[DFT-HSE06] baddeleyite (ZrO₂), defect pair of a fluorine atom occupying an oxygen lattice site and a scandium atom occupying a zirconium lattice site, charge +1, spin 1/2, on the O site with 3 Zr at a mean 2.09 Å, about C1 symmetry, nucleus: Zr with 7 O at 2.05 to 2.24 Å, 2.19 Å from the atom with the most spin (remark: the isotropic part lacks core polarization): ⁹¹Zr dipolar hyperfine term T (A∥ = a_iso + 2T) = 0.64 MHz